DFT results

LAK on r2SCAN geometries run on amorphous InGaZnO4, Zn atom (bonded to 5 O; to 4 O without the defect; 3.70 Å from the defect) at interstitial H (charge -1; as H on metal; nearest metals In at 1.9 Å, Zn at 2.1 Å, Ga at 2.1 Å, Zn at 2.3 Å and In at 3.1 Å) (remark: such values missed their lab check; a learned potential made the glass; usually not the lowest form at this charge) finished: ⁶⁷Zn quadrupolar coupling constant C_Q = -23.5 MHz
LAK on r2SCAN geometries run on In-Ga-Zn oxide (amorphous, 2:1:2 metal atomic ratio), Zn atom (bonded to 4 O; 3.90 Å from the defect) at an O vacancy holding one H (charge -1; as H on metal; the missing O was bonded to 2 In and 2 Zn; nearest metals In at 2.2 Å, In at 2.2 Å, Zn at 2.5 Å, Zn at 2.9 Å and Zn at 3.0 Å) (remark: such values missed their lab check; a learned potential made the glass; it may ionize in a larger cell; metals trap two of the electrons, and in HSE06 such forms are almost never as stable as charge +1; includes a lasting rearrangement of the glass) finished: ⁶⁷Zn quadrupolar coupling constant C_Q = 24.6 MHz